Computed values

fcc Cu Σ3(112)[1$\bar{1}$0] symmetric tilt GB with P solute, substituting for Cu, 1.6 solute atoms per nm²
functional: r2SCAN + Landauer transport
remark: this method missed its lab check on pure metals' clean boundaries; may not be converged
specific resistance added to the clean boundary's: 0.167 fΩ m²
specific resistance: 0.272 fΩ m²
mean electron reflection probability: 23.5 %
Landauer conductance per area: 0.8629 ×10¹⁵ S/m²

dehydrated amorphous SiO$_{2}$ surface exposing strained silicon atoms and bearing 1.4 free OH groups per square nanometer, surface Si atom (bonded to 3 O, and to F of the adsorbate; 1.7 Å below the adsorbate-free surface's top heavy atom) beside reacted NF3 (split into FNO (with O from the slab, with no bond to the surface) and 2 × F (on Si)), coverage 0.69 per nm²
functional: r2SCAN+rVV10
remark: one small patch, and a learned potential made the glass; the surface is metastable, as it has a lower form; other products may be lower
shortest bond length Si-O: 1.63 Å
longest bond length Si-O: 1.64 Å
bond length Si-F (to the adsorbate): 1.58 Å

reaction MoCl* → Mo* + Cl* on Mo(321) precovered with 7.2 Cl per nm², 1.11 nm² cell
functional: harmonic transition-state theory on r2SCAN+rVV10//rev-vdW-DF2
remark: the same calculation in rev-vdW-DF2 missed its lab check on clean surfaces' barriers; the layer rearranges into a higher form than its reference, and a lower one may exist; an adsorbed state may be short-lived; the barrier may be far too high, as the path may not begin at the reactant's lowest pose; the saddle has no imaginary mode on a rigid slab; may be too fast, as any rise to the separated fragments isn't counted
log10 of the forward rate constant in s⁻¹ (200 °C): 1.3
log10 of the forward rate constant in s⁻¹ (300 °C): 3.3
log10 of the forward rate constant in s⁻¹ (400 °C): 4.7

Ru(cyclo[CCHCHCHCH]) adsorbed on Ru(10$\bar{1}$1)
functional: optB88-vdW//rev-vdW-DF2
remark: the same calculation in rev-vdW-DF2 missed its lab check
formation energy (against Ru(s), CH4(g) and H2(g)): 4.87 eV

InP (001) (clean, 2x4 mixed-dimer reconstruction), reaction PH2C(CH3)3(g) → PHC(CH3)3* + H* (dissociative adsorption; PHC(CH3)3 goes to the In atom and H to the P atom) at the two atoms of one dimer (bare In and bare P), 2.77 nm² cell
functional: transition-state theory on r2SCAN+rVV10
remark: this method missed its lab check on barriers
log10 of the rate constant of crossing the barrier in s⁻¹ (from the adsorbed state, 400 °C): 5.0
log10 of the rate constant of crossing the barrier in s⁻¹ (from the adsorbed state, 550 °C): 6.4
log10 of the rate constant of crossing the barrier in s⁻¹ (from the adsorbed state, 700 °C): 7.4

gas-phase EI fragmentation TaCl$_{4}$(OAc) + e⁻ → [OAc]⁺ (rearrangement ion) + TaCl$_{4}$ + 2e⁻
functional: ωB97M-V//ωB97X-D3(BJ)
remark: not checked against measurements
thermochemical threshold energy at 0 K: 11.92 eV

Rh thermal ALD on Rh(111) with RhF$_{6}$ as the precursor and H$_{2}$O as the co-reactant, doses: 10 Pa for 2 s then 100 Pa for 10 s, with 5 s purges
functional: a mean-field microkinetic model on rev-vdW-DF2 (worse than guessing on published processes)
remark: this model missed its lab check; no growth of Rh, with solid RhO2 favoured; that may be false, as this functional puts deposition too far uphill; the outcome rests on a by-product's vapour pressure, which is very unsure
net Rh growth per cycle (100 °C): 0.00 atoms/nm²

*RhH(CO)$_{2}$ → *Rh(CO)$_{2}$ + *H on the Al/Rh-terminated RhAl(110) facet
functional: optB88-vdW//rev-vdW-DF2
remark: this method puts whole depositions too far uphill
reaction energy (each species adsorbed separately): -0.38 eV